Computed values

## ThCl2F2 [#141]
HSE06 results
calculated band gap: 5.75 eV